Computed values

Compound  Case  Functional  Remark  Result
SH/H-terminated Ge(100)-(2×1) (one of each per dimer, all SH on the same side of the dimer row)  Mo atom (in ClMoO2; bonded to 2 O and Cl, and to S of the surface) of the adsorbed product of the step S-H* + MoO2Cl2 → S-MoO2Cl* + HCl, areal coverage of 0.78 per square nanometer  r²SCAN ΔSCF on r²SCAN+rVV10 geometries  not checked against measurements; the product may have lower forms; less sure for a transition metal in a compound  Mo 3d5/2 core-level shift in the initial-state approximation, referenced to Mo with 2 O and 2 Cl bonded neighbours in gaseous MoO2Cl2 -0.73 eV
GaN(10-10), with one F on each top Ga and one H on each top N  Mo atom (in Cl2MoO2; bonded to 2 O and 2 Cl, and to 2 F of the surface) of reacted MoO2Cl2 (turned into Cl2FMoO2 (with F from the slab, on F and Ga)), areal coverage of 1.01 per square nanometer  r²SCAN ΔSCF on r²SCAN+rVV10 geometries  not checked against measurements; other products may be lower; less sure for a transition metal in a compound  Mo 3d5/2 core-level shift in the initial-state approximation, referenced to Mo with 2 O and 2 Cl bonded neighbours in gaseous MoO2Cl2 1.11 eV
hydrogen-passivated Si(100)-2×1 surface with a single H on every dimer atom  Mo atom (in Cl4HMo; bonded to H and 4 Cl) of reacted MoOCl4 (split into Cl4Mo (on H) and O (on Si)), areal coverage of 0.85 per square nanometer  r²SCAN ΔSCF on r²SCAN+rVV10 geometries  not checked against measurements; other products may be lower; about the mean of a spin-split line; less sure for a transition metal in a compound  initial-state contribution to the Mo 3d5/2 core-level shift relative to Mo bonded to O and 4 Cl in gaseous MoOCl4 -3.05 eV